{"compound": "cubic TiPdCuIn", "space_group": "F-43m, cubic", "system": "point defect In(Cu)[0], calculated in a cell of 32 atoms", "method": "PBEsol", "average DOS within approximately ±0.4 eV of the Fermi level [states/eV per atom]": 0.445}
{"compound": "trigonal erbium oxyselenide (Er2O2Se)", "space_group": "P-3m1, trigonal", "method": "HSE06", "remark": "doubtful: the run may have ended in a false, metastable or unconverged electronic or spin state", "average DOS within approximately ±0.2 eV of the Fermi level [states/eV per atom]": 1.366, "spin polarisation of the electronic states near the Fermi level [%]": -99.96, "largest on-site spin moment [μB]": 2.901}
{"compound": "hexagonal Zr2Ga", "space_group": "P6_3/mmc, hexagonal", "system": "(10-10) face, 8.3 Å slab", "method": "LDA", "remark": "doubtful: it includes the strain energy of another functional's geometry", "γ_surf [J/m2]": 2.19}
{"compound": "cubic MgIrCoAl", "space_group": "F-43m, cubic", "system": "(110) face, 12.6 Å slab", "method": "PBEsol", "average DOS within approximately ±0.2 eV of the Fermi level [states/eV per atom]": 0.843, "spin polarisation of the electronic states near the Fermi level [%]": -36.03, "largest on-site spin moment [μB]": 1.088}
{"compound": "tetragonal Cu2ZnCl4", "space_group": "I-42m, tetragonal", "system": "(101) face, 14.2 Å slab", "method": "PBEsol+U", "remark": "doubtful: it includes the strain energy of another functional's geometry", "γ_surf [J/m2]": 0.11}
{"compound": "orthorhombic TiCuAg3Al", "space_group": "Amm2, orthorhombic", "method": "PBEsol", "average DOS within approximately ±0.4 eV of the Fermi level [states/eV per atom]": 0.398, "formation energy referenced to the Cmmm phases of TiCu4Al and TiAg4Al [meV atom⁻¹]": 33.94}
{"compound": "cubic RhNiCuZn", "space_group": "F-43m, cubic", "system": "(110) face, 6.1 Å slab", "method": "MACE-MPA-0 (machine-learned potential)", "γ_surf [J/m2]": 1.52}
{"compound": "tetragonal Ba2Mg3AlGe4", "space_group": "P-4m2, tetragonal", "method": "r²SCAN", "average DOS within approximately ±0.4 eV of the Fermi level [states/eV per atom]": 0.158}
{"compound": "orthorhombic CdZn4S3Te2", "space_group": "Imm2, orthorhombic", "system": "(010) face, 8.1 Å slab", "method": "HSE06", "ionisation energy [eV]": 5.37}
{"compound": "trigonal YScAu2Ge2", "space_group": "P3m1, trigonal", "system": "(11-20) face, 6.5 Å slab", "method": "r²SCAN", "calculated energy band gap [eV]": 0.00}
{"compound": "monoclinic Rh3Pt7", "space_group": "C2/m, monoclinic", "method": "PBEsol", "mean atomic volume [A^3/atom]": 14.6}
{"compound": "rocksaline MgMoN2", "system": "point defect Sb(Mg), 1/8 substitution", "method": "r²SCAN", "lattice constant a [angstrom]": 2.946, "cell length c [angstrom]": 10.64, "average distance from the dopant site to its 6 nearest neighbors [angstrom]": 2.246, "change in cell volume per atom [%]": 3.645}
{"compound": "TiMo3Ga2C2", "space_group": "P3m1", "system": "neutral Ga vacancy (next to 6 Ga and 6 Mo), 32-atom cell, from the pure elements", "method": "HSE06", "remark": "doubtful: it includes the strain energy of another functional's geometry", "E_f [eV]": 2.24}
{"compound": "cubic TiCoNiZn", "space_group": "F-43m, cubic", "system": "(110) face, 10.2 Å slab", "method": "HSE06", "average DOS within approximately ±0.2 eV of the Fermi level [states/eV per atom]": 0.421}
{"compound": "tetragonal Nb3Ru4Al", "space_group": "P4/mmm, tetragonal", "system": "point defect Vac(Nb)[0] (14-fold site), 32 atoms per supercell, pure elements as reference", "method": "r²SCAN", "E_f [eV]": 1.44}
{"compound": "monoclinic ordered Hf0.4Zr0.6Se2", "space_group": "C2/m, monoclinic", "system": "2D sheet, 1 ML", "method": "N12-SX", "calculated E_g^dir [eV]": 1.294}